According to PBEsol, FeB-type TiSi in Pnma (+2% biaxial strain in the (001) plane) has a N(E) within ~0.2 eV of E_F of 0.302 states/eV per atom, an energy relative to the unstrained structure of 11.55 meV atom⁻¹ and a mean biaxial stress (tension positive) of 6.155 GPa.

At the PBE level, hexagonal Mn3Ir in P6_3/mmc (+5.4% shear deformation between [1-100] and [0001]) shows a N(E) within ~0.2 eV of E_F of 1.127 states/eV per atom, an energy relative to the unstrained structure of 17.26 meV atom⁻¹ and a shear stress σ_s of 8.681 GPa.

At the PBEsol level, monoclinic HfNbAs4 in Cm shows a N(E) within ~0.2 eV of E_F of 0.366 states/eV per atom.

According to PBEsol, B2 ZrRu has a N(E) within ~0.2 eV of E_F of 0.307 states/eV per atom, an average Fermi velocity of 6.942 10⁵ m/s, a VRH shear modulus G of 85.32 GPa, a Young's modulus E in the Hill approximation of 224.1 GPa, a C11 of 357.6 GPa and a C12 of 120.7 GPa.

In the lab, CoFe (CuZn type, Pm-3m) shows an ordered moment of 3 μB (for Fe, ordered state). According to revPBE, orthorhombic CoFe in Amm2 has a N(E) within ~0.2 eV of E_F of 0.835 states/eV per atom, a spin polarization ratio near the Fermi energy of -59.58 % and a largest local magnetic moment (spin contribution) of 2.691 μB.

According to PW91, Hf2Ti2VN5 in I4/mmm (at 8 GPa) has a N(E) within ~0.2 eV of E_F of 0.462 states/eV per atom.

At the TPSS level, hexagonal close-packed La shows a N(E) within ~0.2 eV of E_F of 1.804 states/eV per atom.

At the LDA level, monoclinic SnGeSe4 in P2/m (+1.5% (100) biaxial strain) (remark: doubtful) shows a N(E) within ~0.2 eV of E_F of 0.217 states/eV per atom and an energy relative to the unstrained structure of 3.098 meV atom⁻¹.

At the PBEsol level, monoclinic Ta4Nb2N3 in Cm (+2% (001) biaxial strain) shows a N(E) within ~0.2 eV of E_F of 0.382 states/eV per atom, an energy relative to the unstrained structure of 14.55 meV atom⁻¹ and a mean biaxial stress (tension positive) of 9.130 GPa.

According to LAK, hexagonal FeSbS2Se2 in P-6m2 (remark: not the ground state) has a N(E) within ~0.2 eV of E_F of 0.676 states/eV per atom, a spin polarization ratio near the Fermi energy of -30.01 % and a largest local magnetic moment (spin contribution) of 3.274 μB.

According to WC, Al in Fm-3m (+2% biaxial strain in the (001) plane) has a N(E) within ~0.2 eV of E_F of 0.394 states/eV per atom and an average Fermi velocity of 15.05 10⁵ m/s.

According to rev-vdW-DF2, 1T-PtSe2 in P-3m1 (+2.25% shear deformation between [1-100] and [0001]) has a N(E) within ~0.2 eV of E_F of 0.205 states/eV per atom, an energy relative to the unstrained structure of 0.896 meV atom⁻¹ and a shear stress σ_s of 0.582 GPa.

According to PBE, orthorhombic YMgGe in Cmcm has a N(E) within ~0.2 eV of E_F of 0.559 states/eV per atom.

According to PBEsol, orthorhombic AuAg3 in Pmmn (+2.4% [010] uniaxial strain, lateral dimensions fixed) has a N(E) within ~0.2 eV of E_F of 0.241 states/eV per atom and a uniaxial stress (+ tensile, − compressive) of 4.377 GPa.

At the r2SCAN level, bunsenite (NiO) (remark: doubtful) shows a N(E) within ~0.2 eV of E_F of 0.880 states/eV per atom and an average Fermi velocity of 4.254 10⁵ m/s.

At the PBE level, gray antimony (Sb) (remark: doubtful) shows a N(E) within ~0.2 eV of E_F of 0.066 states/eV per atom.